{"compound": "palladium silicide (101̄0) [P6̄2m] on gadolinium vanadate (100) [I4₁/amd]", "method": "r2SCAN+rVV10 with HSE06 band edges", "remark": "this method failed a lab check: a barrier's change between two metals on one substrate; 4f levels left out", "Schottky barrier Φ_n [eV]": 0.400, "Schottky barrier Φ_p [eV]": 4.06}